DFT results

Si(100)-(2×1) with H-saturated dimers (1 H on each dimer Si), one impact of a neutral 5 eV H atom, perpendicular incidence, path 1.92 Å from one Si lying 1.2 Å below the top and 0.14 Å from a second Si lying 2.5 Å below the top, slab temperature 0 K, at the time of largest force on the projectile by PBEsol on r2SCAN geometries (remark: not checked against measurements; one trajectory, not a mean) => PE vs. resting slab + distant projectile 4.41 eV
single Sc atom on unsupported graphene with a six-carbon hole (one ring) functionalized with F, one per rim atom on all 6 rim atoms, at the top of the penetration barrier by r2SCAN+rVV10 => out-of-plane distance from the centre plane of the sheet 1.82 angstrom, Bader partial charge of scandium 1.65 e, atomic moment of scandium by Hirshfeld analysis 0.03 Bohr magnetons, total magnetic moment 0.87 Bohr magnetons, d_min(Sc–C) 2.00 angstrom, d_min(Sc–F) 2.01 angstrom